Simulation summary

* triclinic PtGe₃P₂ (P1, no. 1): DFT-r2SCAN elastic constant C11 179 GPa, elastic constant C12 67.6 GPa, elastic constant C13 84.8 GPa, elastic constant C22 243 GPa, elastic constant C23 54.4 GPa, elastic constant C33 197 GPa
* Zn2MnO4 (P4322): DFT-HSE06 calculated E_gap 3.29 eV
* monoclinic NaGaMo₂O₈ (C2/c, no. 15): DFT-HSE06 calculated min. direct gap 5.33 eV, calculated electronic band gap Eg with SOC included 5.18 eV
* monoclinic Rb₃La₂CeTe₆ (C2/m, no. 12): r2SCAN+rVV10 average volume per atom 40.2 Å3/atom
* tetragonal Cs₂Sr₂BiAs (P4mm, no. 99): r2SCAN shifted to the HSE06 gap+SOC refractive index perpendicular to the c axis at 589 nm 3.10, refractive index nc at 589 nm 3.31
* tetragonal MgTaN₂ (I4₁/amd, no. 141): DFT-HSE06 calculated electronic band gap Eg with SOC included 0.00 eV
* monoclinic C₇H₇CuINO₂ (P2₁/c, no. 14): r2SCAN+rVV10 Cu quadrupolar coupling constant CQ (absolute value) 29.9 MHz, highest nuclear quadrupole resonance frequency of copper 15.0 MHz, principal EFG component Vzz at the I site 18.2 ×10²¹ V/m², (Vxx − Vyy)/Vzz at the I site 0.97, I quadrupolar coupling constant CQ (absolute value) 303 MHz, highest nuclear quadrupole resonance frequency of iodine 80.6 MHz
* orthorhombic NaLiZnH₄ (Cmcm, no. 63): DFT-r2SCAN calculated E_gap 4.08 eV
* La4AuIn12 (Im-3m): DFT-r2SCAN La 5d partial density of states at the Fermi level per eV per La atom 0.56, La 4f partial density of states at the Fermi level per eV per La atom 0.16, Au 5d partial density of states at the Fermi level per eV per Au atom 0.094, In 5s partial density of states at the Fermi level per eV per In atom 0.090, In 5p partial density of states at the Fermi level per eV per In atom 0.26
* rhombohedral AgAuSn₆ (R3̄, no. 148): DFT-r2SCAN formation energy 0.10 eV atom⁻¹
* hexagonal PrGdH₂Br₄ (P6̄m2, no. 187): r2SCAN+rVV10 VB1–VB2 splitting in the spin channel of the VBM 0.27 eV
* tetragonal TaZn₂Ga (P4/mmm, no. 123): DFT-r2SCAN Zn quadrupolar coupling constant CQ (absolute value) 18.9 MHz, highest nuclear quadrupole resonance frequency of zinc 5.50 MHz, principal EFG component Vzz at the Ga site 10.2 ×10²¹ V/m², (Vxx − Vyy)/Vzz at the Ga site 0.00, Ga quadrupolar coupling constant CQ (absolute value) 42.2 MHz, highest nuclear quadrupole resonance frequency of gallium 21.1 MHz